DFT results

Q: What does an optimally tuned hybrid (PBE-based) give for alpha-Ga₂O₃ in R3̄c?
A: The short-range HFX fraction α_SR (tuned) is 25.3 % and the mean-square spread of the Wannier orbital chosen for optimal tuning is 1.07 Å².

Q: What does an optimally tuned hybrid (PBE-based) give for Ra₂MgF₆ in I4/mmm?
A: The short-range HFX fraction α_SR (tuned) is 41.2 % and the mean-square spread of the Wannier orbital chosen for optimal tuning is 1.17 Å².

Q: What does an optimally tuned hybrid (PBE-based) give for CdS₂O₇ in P2₁/c?
A: The short-range HFX fraction α_SR (tuned) is 36.4 % and the mean-square spread of the Wannier orbital chosen for optimal tuning is 2.24 Å².

Task: estimate the an optimally tuned hybrid (PBE-based) result for BaAlF5 in P212121.
Answer: short-range HFX fraction α_SR (tuned) 46.5 % and mean-square spread of the Wannier orbital chosen for optimal tuning 0.58 Å²

Q: What does an optimally tuned hybrid (PBE-based) give for Cs₄Cd₂Br₃Cl₅ in Pm?
A: The short-range HFX fraction α_SR (tuned) is 48.4 % and the mean-square spread of the Wannier orbital chosen for optimal tuning is 1.95 Å².

Q: What does an optimally tuned hybrid (PBE-based) give for Cs₂Hg₃Te₄ in Ibam?
A: The short-range HFX fraction α_SR (tuned) is 28.3 % and the mean-square spread of the Wannier orbital chosen for optimal tuning is 5.60 Å².

Q: What does an optimally tuned hybrid (PBE-based) give for Rb₂TiO₃ in Cmce?
A: The short-range HFX fraction α_SR (tuned) is 25.4 % and the mean-square spread of the Wannier orbital chosen for optimal tuning is 1.31 Å².

Task: estimate the an optimally tuned hybrid (PBE-based) result for BiB₃O₆ in C2.
Answer: short-range HFX fraction α_SR (tuned) 28.7 % and mean-square spread of the Wannier orbital chosen for optimal tuning 0.89 Å²

Task: estimate the an optimally tuned hybrid (PBE-based) result for Cs₃NbF₈ in I4̄2m.
Answer: short-range HFX fraction α_SR (tuned) 39.4 % and mean-square spread of the Wannier orbital chosen for optimal tuning 0.58 Å²

Task: estimate the an optimally tuned hybrid (PBE-based) result for CaCdO₂ in R3̄m.
Answer: short-range HFX fraction α_SR (tuned) 22.6 % and mean-square spread of the Wannier orbital chosen for optimal tuning 1.60 Å²

Task: estimate the an optimally tuned hybrid (PBE-based) result for B2 TlBr.
Answer: short-range HFX fraction α_SR (tuned) 35.3 % and mean-square spread of the Wannier orbital chosen for optimal tuning 2.16 Å²

Task: estimate the an optimally tuned hybrid (PBE-based) result for TlSrIO₆ in P6̄c2.
Answer: short-range HFX fraction α_SR (tuned) 25.8 % and mean-square spread of the Wannier orbital chosen for optimal tuning 3.00 Å²

Q: What does an optimally tuned hybrid (PBE-based) give for Hg₂AuTe₂F in P2₁?
A: The short-range HFX fraction α_SR (tuned) is 29.4 % and the mean-square spread of the Wannier orbital chosen for optimal tuning is 4.21 Å².

Task: estimate the an optimally tuned hybrid (PBE-based) result for CaZn(CO3)2 in R-3.
Answer: short-range HFX fraction α_SR (tuned) 34.1 % and mean-square spread of the Wannier orbital chosen for optimal tuning 2.06 Å²

Task: estimate the an optimally tuned hybrid (PBE-based) result for Th₂N₂S in P3̄m1.
Answer: short-range HFX fraction α_SR (tuned) 13.8 % and mean-square spread of the Wannier orbital chosen for optimal tuning 2.54 Å²

Task: estimate the an optimally tuned hybrid (PBE-based) result for K₄MoO₄(SO₄) in F222.
Answer: short-range HFX fraction α_SR (tuned) 44.4 % and mean-square spread of the Wannier orbital chosen for optimal tuning 3.04 Å²

Task: estimate the an optimally tuned hybrid (PBE-based) result for chalcopyrite AgInS₂ in I4̄2d.
Answer: short-range HFX fraction α_SR (tuned) 27.1 % and mean-square spread of the Wannier orbital chosen for optimal tuning 2.08 Å²

Q: What does an optimally tuned hybrid (PBE-based) give for LuAsO4 in I41/a?
A: The short-range HFX fraction α_SR (tuned) is 29.3 % and the mean-square spread of the Wannier orbital chosen for optimal tuning is 0.90 Å².

Q: What does an optimally tuned hybrid (PBE-based) give for KLi₂NbO₄ in I4̄2m?
A: The short-range HFX fraction α_SR (tuned) is 26.3 % and the mean-square spread of the Wannier orbital chosen for optimal tuning is 1.19 Å².

Q: What does an optimally tuned hybrid (PBE-based) give for NaCaSb in F-43m?
A: The short-range HFX fraction α_SR (tuned) is 42.4 % and the mean-square spread of the Wannier orbital chosen for optimal tuning is 3.54 Å².

Task: estimate the an optimally tuned hybrid (PBE-based) result for KAuH₂ in I4/mcm.
Answer: short-range HFX fraction α_SR (tuned) 37.0 % and mean-square spread of the Wannier orbital chosen for optimal tuning 2.53 Å²

Q: What does an optimally tuned hybrid (PBE-based) give for RbLaS₂ in R3̄m?
A: The short-range HFX fraction α_SR (tuned) is 32.2 % and the mean-square spread of the Wannier orbital chosen for optimal tuning is 2.50 Å².

Task: estimate the an optimally tuned hybrid (PBE-based) result for Ruddlesden-Popper Ba2PbO4 in I4/mmm.
Answer: short-range HFX fraction α_SR (tuned) 18.6 % and mean-square spread of the Wannier orbital chosen for optimal tuning 1.41 Å²

Task: estimate the an optimally tuned hybrid (PBE-based) result for GeSi₂O₆ in P4₃2₁2.
Answer: short-range HFX fraction α_SR (tuned) 35.9 % and mean-square spread of the Wannier orbital chosen for optimal tuning 1.27 Å²

Task: estimate the an optimally tuned hybrid (PBE-based) result for Rb₂CuTaS₄ in C2.
Answer: short-range HFX fraction α_SR (tuned) 29.5 % and mean-square spread of the Wannier orbital chosen for optimal tuning 2.27 Å²

Task: estimate the an optimally tuned hybrid (PBE-based) result for Cd₃ZnS₄ in P4̄m2.
Answer: short-range HFX fraction α_SR (tuned) 30.8 % and mean-square spread of the Wannier orbital chosen for optimal tuning 2.72 Å²

Q: What does an optimally tuned hybrid (PBE-based) give for Bi(OH)F2 in P1?
A: The short-range HFX fraction α_SR (tuned) is 29.1 % and the mean-square spread of the Wannier orbital chosen for optimal tuning is 1.55 Å².

Q: What does an optimally tuned hybrid (PBE-based) give for BaGeH₃ in C2/m?
A: The short-range HFX fraction α_SR (tuned) is 32.4 % and the mean-square spread of the Wannier orbital chosen for optimal tuning is 3.53 Å².

Q: What does an optimally tuned hybrid (PBE-based) give for LuCuS₂ in P3m1?
A: The short-range HFX fraction α_SR (tuned) is 24.3 % and the mean-square spread of the Wannier orbital chosen for optimal tuning is 0.61 Å².

Q: What does an optimally tuned hybrid (PBE-based) give for TlBi₂O₄I in P4/mmm?
A: The short-range HFX fraction α_SR (tuned) is 36.1 % and the mean-square spread of the Wannier orbital chosen for optimal tuning is 2.81 Å².

Task: estimate the an optimally tuned hybrid (PBE-based) result for CsTcO₄ in Pnma.
Answer: short-range HFX fraction α_SR (tuned) 25.9 % and mean-square spread of the Wannier orbital chosen for optimal tuning 2.98 Å²

Q: What does an optimally tuned hybrid (PBE-based) give for LiInS₂ in Cm?
A: The short-range HFX fraction α_SR (tuned) is 38.7 % and the mean-square spread of the Wannier orbital chosen for optimal tuning is 1.90 Å².